Calculated properties

Formula  Space group  Theory  Remark  Density of states within about 0.4 eV of the Fermi level [states/eV per atom]
cubic Ag₃W intermetallic  Fm3̄m  r²SCAN  doubtful  0.765